Within MACE-MPA-0 (machine-learned potential), Fe₂CrMn (No. 225) (remark: without LO-TO splitting) is found to have a top zone-centre optical mode of 214 1/cm.

TiPdGe (No. 189) (+2% uniaxial strain along [1-100], other dimensions held) was studied in DFT (r2SCAN), where its average nearest-neighbor distance ⟨dNN⟩ equals 2.572 Å, its shortest Ge–X distance (X in the first shell) equals 2.488 Å and its longest center-to-vertex distance in the Ge coordination polyhedron equals 2.751 Å.